DFT results

Crystal; Case; Functional; Remark; Quadrupole coupling C_Q of ⁶⁷Zn [MHz]
low-density a-InGaZnO4 (ρ = 5.53 g/cm³); "Zn atom (bonded to 4 O; 3.47 Å from the defect) at interstitial H (charge +1; as a hydroxyl; nearest metals Zn at 2.3 Å, Ga at 2.4 Å, Zn at 2.8 Å, Zn at 2.9 Å and Zn at 3.1 Å)"; HSE06 on r2SCAN geometries; "such values missed their lab check; a learned potential made the glass"; -18.9